formula; symmetry; case; theory; remark; result
TiAl5; Cmmm; neutral Al vacancy (site 1 of 3), 36-atom cell; HISS; -; electronic density of states near the Fermi level (within about 0.4 eV) 0.451 states/eV per atom
orthorhombic Sr2LaF8; Immm; -; r2SCAN; -; volume 13.8 Å^3/atom
trigonal InGa3Te3S; P3m1; neutral tellurium self-interstitial, 32-atom cell, chemical potentials of the pure elements; PBEsol+D3; doubtful: it includes the strain energy of another functional's geometry; energy of formation 1.42 eV
monoclinic Hf2Ta3Si4; P2_1/c; (1 0 0) facet, d_slab = 12.8 Å; PBEsol; -; work function φ 4.71 eV
rhombohedral IrCoNi2Al4; R-3m; neutral cobalt-on-nickel antisite, 32-atom cell, chemical potentials of the pure elements; HSE06; doubtful: it includes the strain energy of another functional's geometry; energy of formation 0.14 eV
trigonal diplatinum silicide; P31m; substitutional lead on the silicon site (9-fold site), substituted fraction x = 1/9; PBEsol; -; electronic density of states near the Fermi level (within about 0.4 eV) 0.196 states/eV per atom
NbMo5PtAg; Pmm2; neutral Mo vacancy (site 3 of 3), 32-atom cell; HSE06; -; electronic density of states near the Fermi level (within about 0.4 eV) 0.740 states/eV per atom
WMoS3Se; P-3m1; As substituting for Se, 1 in 6; HSE06+D3(BJ); doubtful: it includes the strain energy of another functional's geometry; ΔE_sub 1.66 eV
B2NP; Pmc21; (110) surface, 7.5 Å film; SCAN; -; ionisation energy 5.40 eV
CrB-type scandium monosilicide; -; (1 0 0) facet, d_slab = 5.9 Å; HSE06; -; work function φ 4.02 eV
trigonal Ba2SH2; P-3m1; (10-11) facet, d_slab = 10.2 Å; WC; doubtful: it includes the strain energy of another functional's geometry; surface energy 0.69 J m⁻²
rhombohedral Au2SnSb; R3m; (11-20) facet, d_slab = 6.2 Å; HISS+SOC; -; work function φ 4.65 eV
trigonal Pt2Au; P-3m1; (0001) facet, d_slab = 20.9 Å; PBEsol; -; surface energy 1.68 J m⁻²
hexagonal vanadium digermanide; P6_222; (11-20) facet, d_slab = 8.7 Å; MACE-MPA-0 (machine-learned potential); -; surface energy 1.27 J m⁻²
orthorhombic CdHgTe2; Pnma; (0 0 1) facet, d_slab = 12.0 Å; HSE06; -; electron affinity (EA) 3.60 eV
orthorhombic LaAuZn2; Cmcm; -; PBEsol; without LO-TO splitting; highest-frequency Γ mode without LO–TO splitting 193 cm-1
tetragonal ScNbSi; P4/nmm; (1 0 0) facet, d_slab = 9.6 Å; HSE06; doubtful: it includes the strain energy of another functional's geometry; surface energy 2.12 J m⁻²
V11Pt; Immm; (001) surface, 12.4 Å film; HSE06; -; calculated bandgap energy 0.00 eV
orthorhombic SiGeO4; Cmmm; (0 1 0) facet, d_slab = 9.2 Å; HSE06@PBE; -; electron affinity (EA) 4.98 eV
YSc2Te4; C2/m; (001) surface, 12.8 Å film; r2SCAN; -; work function φ 4.71 eV
trigonal Rb2KAt3; P-3m1; -; rev-vdW-DF2; doubtful: it includes the strain energy of another functional's geometry; formation enthalpy -1.54 eV atom⁻¹
La3In2; -; (010) film, about 7 Å thick, with Ga for the outermost In; PBEsol; -; "average nearest-neighbor distance 2.940 angstrom; vertical distance between the top and bottom atoms 6.017 angstrom; nearest-neighbor distance between a substituted site and the rest of the film 2.693 angstrom"
hexagonal Mg3Ir2CuIn3; P-62m; (10-10) facet, d_slab = 19.8 Å; r2SCAN; doubtful; electronic density of states near the Fermi level (within about 0.2 eV) 0.385 states/eV per atom
triclinic Mg3Al2Pb10S15; P1; near configuration; PBEsol; -; pair interaction energy (negative = attractive) -0.368 eV
Ti7C2N5; R-3m; P substituting for N (site 3 of 3), 5% P; r2SCAN; -; "lattice parameter a 3.032 angstrom; unit cell dimension c 52.03 angstrom; ⟨dNN⟩ (dopant site, 6-fold coordination) 2.292 angstrom; ΔV_atom/V_atom 2.103 %"
trigonal MnRh3Ga2; P-3m1; -; PBEsol; -; bulk modulus 211 GPa
trigonal HgB2C8N8; P-3m1; nanosheet, number of layers: 2; HSE12+SOC; -; calculated bandgap energy 6.61 eV
trigonal La3BiS2; P-3m1; (11-20) facet, d_slab = 6.4 Å; r²SCAN+SOC; -; work function φ 2.81 eV
tetragonal Mg2RuPt9; P4/mmm; substitutional cobalt on the ruthenium site, substituted fraction x = 1/4; PET-OMat-S (machine-learned potential); -; ΔE_sub -0.54 eV
Fe9PtPd2; P-3m1; -; MACE-MPA-0 (machine-learned potential); -; bulk modulus 148 GPa
trigonal MnPdP; P31m; neutral phosphorus-on-manganese antisite, 27-atom cell, chemical potentials of the pure elements; r2SCAN; -; energy of formation 2.64 eV
trigonal MgZnS2; P3m1; (11-20) facet, d_slab = 7.8 Å; HSE12; -; calculated bandgap energy 4.44 eV